Computed values

Task: estimate the MACE-MPA-0 (machine-learned potential) result for BaLuCuAlO5 (P4mm).
Answer: K_0 107 GPa

Q: What does DFT-r2SCAN give for V6WPd (I4/mmm)?
A: The K_0 is 219 GPa.